Simulation summary

[DFT-PBEsol] Ni6Zn2C (Fm-3m): lowest optical phonon at the zone centre (negative if imaginary) = 127.5 cm⁻¹
[PET-MAD-S 1.6 (machine-learned potential)] ZrTa2 (No. 194): lowest optical phonon at the zone centre (negative if imaginary) = 75.23 cm⁻¹
[MACE-MPA-0 (machine-learned potential)] Nb2CuZn3 (P63/mmc): lowest optical phonon at the zone centre (negative if imaginary) = 86.42 cm⁻¹
[DFT (r2SCAN)] CaAuBi2 (I4/mmm): lowest optical phonon at the zone centre (negative if imaginary) = 21.65 cm⁻¹